We ran transition-state theory on r2SCAN+rVV10 on the reaction N-H* + Si3H8 → N-SiH2(SiH3)* + SiH4 on a-Si3N4 surface bearing 4.3 NH2 groups and 4.3 NH groups per nm² (surface cell area 1.16 nm², p = 10 Pa) (remark: not checked against measurements; its edge-sharing tetrahedra may be unusually reactive; one patch of a glass that a learned potential made; other bonds change too; the slab has a lower form) and found that its Arrhenius activation energy for product desorption into the gas phase at 250 °C is 0.20 eV, its log10 of the prefactor of desorption of the gaseous product in s⁻¹ at 250 °C is 14.7 and its log10 of the desorption rate constant of the gaseous product in s⁻¹ at 250 °C is 12.8.
We ran transition-state theory on optB88-vdW//r2SCAN+rVV10 on the reaction Si-H* + Hacac → Si-acac* + H2 (Hacac = acetylacetone (enol)) on Si(100)-(2×1) with two H per dimer, one on each dimer atom (surface cell area 1.18 nm², p = 10 Pa) (remark: not checked against measurements) and found that its Arrhenius activation energy for product desorption into the gas phase at 250 °C is 0.01 eV and its log10 of the desorption rate constant of the gaseous product in s⁻¹ at 250 °C is 12.3.
When the reaction [C4H10O3P]H* + Hf(NMe2)4 → [C4H10O3P]Hf(NMe2)3* + HNMe2 (Hf(NMe2)4 = tetrakis(dimethylamido)hafnium) at a full inhibitor layer of butylphosphonic acid (bound by BuPO3H2 + OH* → PC4H10O3* + H2O; 4.5 per nm²), less one molecule per cell, on hydroxylated monoclinic ZrO2(-111), with 4.5 bridging OH per nm² (1.33 nm² cell, gas at 10 Pa) is calculated with transition-state theory on HSE06-D3(BJ)//r2SCAN+rVV10 (remark: not checked against measurements; a chelated product may be lower; the reference layer relaxed to a lower form; with estimated vibrations), the Arrhenius activation energy for product desorption into the gas phase at 250 °C is 0.68 eV and the log10 of the desorption rate constant of the gaseous product in s⁻¹ at 250 °C is 12.9.
When the reaction OH* + aniline → NHPh* + H2O on OH-terminated α-cristobalite SiO2(101) (single silanols, 4.9 OH/nm²) (surface cell area 1.63 nm², p = 10 Pa) is calculated with transition-state theory on HSE06-D3(BJ)//r2SCAN+rVV10 (remark: not checked against measurements), the Arrhenius activation energy for product desorption into the gas phase at 250 °C is 0.48 eV and the log10 of the desorption rate constant of the gaseous product in s⁻¹ at 250 °C is 11.5.
When the reaction NH2* + BuSH → SBu* + NH3 (BuSH = butanethiol) on NH2/NH3-terminated AlN(0001), with NH2 on 3/4 and NH3 on 1/4 of the topmost Al atoms (surface cell area 1.00 nm², p = 10 Pa) is calculated with transition-state theory on r2SCAN+rVV10 (remark: not checked against measurements; the polar slab has an unscreened field), the Arrhenius activation energy for product desorption into the gas phase at 250 °C is 0.16 eV, the log10 of the prefactor of desorption of the gaseous product in s⁻¹ at 250 °C is 13.7 and the log10 of the desorption rate constant of the gaseous product in s⁻¹ at 250 °C is 12.1.
When the reaction Mo(cht)(CO)3 → Mo(cht)(CO)2* + CO (Mo(cht)(CO)3 = tricarbonyl(cycloheptatriene)molybdenum) on a-Ta2O5 with an OH site density of 4.7 sites/nm² (surface cell area 1.27 nm², p = 10 Pa) is calculated with transition-state theory on optB88-vdW//r2SCAN+rVV10 (remark: not checked against measurements; one patch of a glass that a learned potential made; other bonds change too; the slab has a lower form), the Arrhenius activation energy for product desorption into the gas phase at 250 °C is 0.43 eV and the log10 of the desorption rate constant of the gaseous product in s⁻¹ at 250 °C is 11.2.
When the reaction OH* + OctPO3H2 → C8H18O3P* + H2O (OctPO3H2 = octylphosphonic acid) on a-Al2O3 with an OH site density of 7.2 sites/nm² (surface cell area 2.22 nm², p = 10 Pa) is calculated with transition-state theory on r2SCAN+rVV10 (remark: not checked against measurements; one patch of a glass that a learned potential made; other bonds change too; the path is probably at a poor site; the slab has a lower form; with estimated vibrations), the Arrhenius activation energy for product desorption into the gas phase at 250 °C is 0.53 eV, the log10 of the prefactor of desorption of the gaseous product in s⁻¹ at 250 °C is 17.8 and the log10 of the desorption rate constant of the gaseous product in s⁻¹ at 250 °C is 12.7.
When the reaction O-H* + HfCl4 → O-HfCl3* + HCl at a full inhibitor layer of trimethoxy(propyl)silane (bound by Si(nPr)(OMe)3 + H* → SiC5H13O2* + CH4O; 2.0 per nm²), less one molecule per cell, on a-TiO2 with an OH site density of 4.1 sites/nm² (surface cell area 1.46 nm², p = 10 Pa) is calculated with transition-state theory on ωB97M-V//r2SCAN+rVV10 (remark: not checked against measurements; one patch of a glass that a learned potential made; with estimated vibrations), the Arrhenius activation energy for product desorption into the gas phase at 250 °C is 0.54 eV and the log10 of the desorption rate constant of the gaseous product in s⁻¹ at 250 °C is 10.6.
We ran transition-state theory on HSE06-D3(BJ)//r2SCAN+rVV10 on the reaction O-H* + Hf(OtBu)4 → O-Hf(OtBu)3* + tBuOH (Hf(OtBu)4 = tetrakis(tert-butoxo)hafnium) on amorphous MoO3 with 4.1 × 10¹⁴ OH/cm² (model of Mo native oxide) (surface cell area 1.46 nm², p = 10 Pa) (remark: not checked against measurements; a structure isn't fully relaxed; an upper limit; one patch of a glass that a learned potential made; with estimated vibrations) and found that its Arrhenius activation energy for product desorption into the gas phase at 250 °C is 0.52 eV and its log10 of the desorption rate constant of the gaseous product in s⁻¹ at 250 °C is 8.6.
We ran transition-state theory on HSE06-D3(BJ)//r2SCAN+rVV10 on the reaction O-H* + Hf(NMe2)4 → O-Hf(NMe2)3* + HNMe2 (Hf(NMe2)4 = tetrakis(dimethylamido)hafnium) at a full inhibitor layer of pyrrole (bound by pyrrole + OH* → C4H4N* + H2O; 3.3 per nm²), less one molecule per cell, on a-HfO2 with an OH site density of 6.7 sites/nm² (surface cell area 1.19 nm², p = 10 Pa) (remark: not checked against measurements; one patch of a glass that a learned potential made; with estimated vibrations) and found that its Arrhenius activation energy for product desorption into the gas phase at 250 °C is 1.15 eV and its log10 of the desorption rate constant of the gaseous product in s⁻¹ at 250 °C is 8.1.
We ran transition-state theory on r2SCAN+rVV10 on the reaction OH* + H2 → H* + H2O on Ru(0001) surface covered by disordered RuO2 with 3.8 OH/nm² (Ru native-oxide model) (surface cell area 1.57 nm², p = 10 Pa) (remark: not checked against measurements; one patch of a glass that a learned potential made) and found that its Arrhenius activation energy for product desorption into the gas phase at 250 °C is 1.17 eV, its log10 of the prefactor of desorption of the gaseous product in s⁻¹ at 250 °C is 16.9 and its log10 of the desorption rate constant of the gaseous product in s⁻¹ at 250 °C is 5.6.
We ran transition-state theory on HSE06-D3(BJ)//r2SCAN+rVV10 on the reaction [C4H9S]* + MoO2Cl2 → Cl* + [C4H9S]MoO2Cl at a full inhibitor layer of butanethiol (bound by BuSH + OH* → C4H9S* + H2O; 5.2 per nm²) on amorphous InGaZnO4 with 6.9 OH per nm² (1.16 nm² cell, gas at 10 Pa) (remark: not checked against measurements; one patch of a glass that a learned potential made; the slab has a lower form; with estimated vibrations) and found that its Arrhenius activation energy for product desorption into the gas phase at 400 °C is 0.84 eV and its log10 of the desorption rate constant of the gaseous product in s⁻¹ at 400 °C is 12.3.